Simulation summary

| Compound | Case | Theory | Remark | Result |
|---|---|---|---|---|
| Mn substituting for one Mo atom at a depth of 4.4 Å in Mo(110) | - | rev-vdW-DF2 | this method missed its lab check on pure metals | substitution energy (Mn taken from a free Mn atom, Mo returned to solid Mo) -3.39 eV |
| hydroxylated MgO(111), with 13.1 bridging OH per nm² | etch step *Mg + *OH + HCl(g) → *Mg-Cl + H2O(g) (HCl turning OH into H2O), computational cell spanning 0.91 nm² in the surface plane | transition-state theory on RPBE//r²SCAN+rVV10 | not checked against measurements; a barrierless path may exist; a higher saddle may lie on the way; the saddle covers only a later part of the step; the saddle may be that of another motion | log10 of the rate of crossing the barrier in s⁻¹ (from the gas at 1 Torr, per free site, 600 °C) 4.6; log10 of the rate constant of crossing the barrier in s⁻¹ (from the start of the path, 25 °C) 7.0; log10 of the rate constant of crossing the barrier in s⁻¹ (from the start of the path, 250 °C) 9.7; log10 of the rate constant of crossing the barrier in s⁻¹ (from the start of the path, 600 °C) 11.3 |
| decomposition of surface-bound CH2OH to surface-bound HCHO and hydrogen adatom on Rh(211) | - | rev-vdW-DF2 | this method missed its lab check | activation barrier from the adsorbed reactant 0.56 eV |
| interstitial H in amorphous Ga-Zn oxide (Ga:Zn = 2:1) | charge 0, with H bonded to Zn at 1.71 Å, Ga at 1.91 Å, and 2.35 Å from the nearest O | r2SCAN meta-GGA | a learned potential made the glass | Bader charge of H -0.16 e |